* AgBi$_2$Sb (space group Pmmm): BEEF-vdW D(E) averaged from about 0.2 eV below to about 0.2 eV above E$_F$ 0.481 states/eV per atom